Computed values

1. SrIn₂GeO₆ [Ibca, no. 73]: DFT-r2SCAN E_form -2.12 eV/atom
2. hexagonal MnPtGa(0001) slab: DFT-r2SCAN specific surface energy 1.25 J/m²
3. CaZnUO₅ [P1̄, no. 2]: r²SCAN+rVV10 net magnetization 0.00 μ_B/atom
4. Au₂RuO₅ [P2₁/c, no. 14]: DFT-r2SCAN E_form -0.45 eV/atom
5. Ba₆Lu₄O₁₀(O₂)₃ [P1̄, no. 2]: DFT-r2SCAN (remark: the magnetic order is undecided) largest local moment 0.32 μ_B, volume magnetization μ_0M 0.05 T, E(lowest non-FM order) − E(FM) 0.0 meV per magnetic atom
6. Ca₄NiO₅ [C2/m, no. 12]: r²SCAN+U (remark: the magnetic order is undecided) net magnetization 0.20 μ_B/atom
7. PtO₂(NO₂)(NO₃) [P2₁/c, no. 14]: r²SCAN+rVV10 E_form -0.33 eV/atom
8. Si₃O₄ [P2, no. 3]: DFT-r2SCAN volumetric mass density 2.52 g/cm³, decomposition energy ΔE_d (compound minus competing phases) 37 meV atom⁻¹, cohesive energy 6.18 eV/atom
9. FeSnAs [P2₁, no. 4]: r²SCAN+rVV10 V/N 18.7 Å^3/atom
10. Sr₄Ru₂WO₁₂ [R3̄, no. 148]: DFT-r2SCAN shear modulus of elasticity 50 GPa, tensile modulus 132 GPa
11. SrCrSi [P4/nmm, no. 129]: DFT-r2SCAN V/N 23.2 Å^3/atom
12. Sc₄B₃Bi [P1̄, no. 2]: DFT-r2SCAN volumetric mass density 5.25 g/cm³, decomposition energy ΔE_d (compound minus competing phases) 51 meV atom⁻¹, cohesive energy 5.32 eV/atom, N(E_F) 0.50 per eV per atom
13. GeMo2O7 [C2]: r²SCAN+rVV10 E_form -1.91 eV/atom
14. Mg4TaN4 [P21/c]: DFT-r2SCAN E_form -1.07 eV/atom
15. K₂Hg(TeO₃)₂ [P1̄, no. 2]: DFT-r2SCAN volumetric mass density 5.20 g/cm³, decomposition energy ΔE_d (compound minus competing phases) 57 meV atom⁻¹, cohesive energy 3.41 eV/atom
16. Fe9S8 [Fm-3m]: DFT-r2SCAN E_form -0.48 eV/atom